Simulation summary

According to DFT-PBEsol, Br(O) (site 1 of 4) in orthorhombic TaVO₅ [Pnma, #62] (site fraction 1/20) (remark: doubtful) has a ΔE_sub of 3.15 eV. At the DFT-PBEsol level, Zn(Si) in hexagonal CrSi₂ (site fraction 1/18) (remark: doubtful) shows a ΔE_sub of 1.07 eV. According to r²SCAN+SOC, V substituting for Ti (8-fold site) in Ti5Ge3 [P63/mcm] (1 in 20) (remark: doubtful: it includes the strain energy of another functional's geometry) has a ΔE_sub of 0.32 eV. According to optB86b-vdW, Pt substituting for Co in Ru3CoAl4 [P4/mmm] (1 in 4) (remark: doubtful: it includes the strain energy of another functional's geometry) has a ΔE_sub of -1.11 eV. At the SOGGA level, Y(La) in hexagonal La₂AuZnSi₂ [P6̄m2, #187] (site fraction 1/8) (remark: doubtful: it includes the strain energy of another functional's geometry) shows a ΔE_sub of -0.01 eV. At the DFT-r2SCAN level, Zn substituting for Pt in Ti2Pt3Cu3 [R32] (1 in 12) shows a ΔE_sub of 0.98 eV. According to DFT-HSE06, W(Ti) in tetragonal perovskite BaTiO₃ (site fraction 1/8) (remark: doubtful: it includes the strain energy of another functional's geometry) has a ΔE_sub of 4.67 eV. According to DFT-r2SCAN, La substituting for Gd in M-type GdTaO4 [C2/c] (1 in 4) has a ΔE_sub of 0.07 eV.